First-principles data

| compound | space group | case | theory | remark | substitution energy [eV] |
|---|---|---|---|---|---|
| HfSSe | No. 156 | Sb on the Hf site (Sb_{Hf}), 1 out of 9 | PET-OMat-S+D3(BJ) (machine-learned potential) | - | 4.11 |
| InGaAsSb | P3m1 | Sn substituting for Sb, 1 in 9 | PBE+D3(BJ) | doubtful: it includes the strain energy of another functional's geometry | 0.63 |
| AlGa4InP6 | No. 156 | Fe on the Ga site (Fe_{Ga}) (site 1 of 4), 1 out of 12 | MACE-MPA-0 (machine-learned potential) | - | 1.44 |
| Zn3CdMg2O6 | No. 156 | F on the O site (F_{O}) (site 3 of 6), 1 out of 18 | SevenNet-0 (machine-learned potential) | - | -0.31 |
| ordered In0.5Ga0.5N | No. 156 | C on the N site (C_{N}) (next to 1 Ga and 3 In), biaxially strained by +0.75% in the ordered crystal's own (0001) plane, 1 out of 18 | DFT (LDA) | - | 3.90 |
| alpha-SrSi2 | - | Ga on the Si site (Ga_{Si}), 1 out of 16 | rev-vdW-DF2 | doubtful: it includes the strain energy of another functional's geometry | -0.34 |
| BiSbTe3 | No. 160 | Ti on the Bi site (Ti_{Bi}), 1 out of 7 | PET-OMat-S+D3(BJ) (machine-learned potential) | - | -0.86 |
| ordered W0.5Mo0.5Te2 | No. 187 | Br on the Te site (Br_{Te}) (next to 3 W), +1% (0001) epitaxial strain, dopant fraction 1/16 | DFT (LDA) | doubtful: it includes the strain energy of another functional's geometry | 0.24 |
| NbMoSe3Te | P3m1 | As substituting for Se (site 1 of 3), 1 in 12 | optB88-vdW | doubtful: the cells may differ in a second way, such as a distortion that only some of them made, so their differences needn't come from the stated change | 1.21 |
| MoSSe | No. 160 | As on the S site (As_{S}), biaxially strained by -3% in the ordered crystal's own (0001) plane, 1 out of 12 | DFT (LDA) | doubtful: it includes the strain energy of another functional's geometry | 2.21 |
| GeSb2Te4 | R-3m | Al substituting for Ge, 1 in 4 | DFT-PBE | - | -0.70 |
| ThPt2 | Fd-3m | Sr substituting for Th, 1 in 8 | DFT-PBEsol | - | 0.31 |